Simulation summary

* monoclinic ZrO2 (No. 14), vacancy on the O sublattice complexed with a F dopant on an O site, charge 0, spin 1/2, on the O site with 4 Zr at a mean 2.21 Å and the O site with 3 Zr at a mean 2.09 Å, about C1 symmetry, nucleus: Zr with 6 O at 2.04 to 2.31 Å, 3.33 Å from the atom with the most spin: r2SCAN on HSE06 geometries (remark: hardly checked against measurements for such a metal; much of the isotropic part may be the PAW potential's error; the isotropic part is numerically unsure by about 3 MHz; the orbital term is left out, and may be large; the isotropic part lacks core polarization; in a test radical the isotropic part was over 25% off the all-electron value) a_iso(⁹¹Zr) 8.46 MHz